Simulation summary

compound & space group & system & method & total magnetic moment per atom [μ_B/atom] \\
\hline
MnCoPtAl & F-43m & -0.5% biaxial strain in the (110) plane & DFT (PBEsol) & 1.2 \\
cubic Mn$_{2}$CoMg intermetallic & F-43m & on the lattice of Mn2CoAl & DFT (r2SCAN) & 2.0 \\
monoclinic Ge$_{2}$MnSe$_{4}$ & C2/m & spins up-up-down & DFT (PBEsol) & 0.1 \\
tetragonal Ti$_{8}$CoPd$_{3}$ intermetallic & P4/mmm & - & DFT (r2SCAN) & 0.1 \\
trigonal CoNiCl$_{6}$ (cobalt nickel chloride) & P-31m & +2% uniaxial strain along [0001] & rev-vdW-DF2 & 0.1 \\
rhombohedral Sc$_{4}$RhCo$_{2}$Hg intermetallic & R-3m & +2.4% biaxial strain in the (0001) plane & DFT (r2SCAN) & 0.3 \\
IrCo2Cu2Al & Imm2 & - & r2SCAN+rVV10 & 0.7 \\
tetragonal Rb$_{3}$OsO$_{4}$ (rubidium osmium oxide) & I4/mmm & - & PBEsol+SOC & 0.1 \\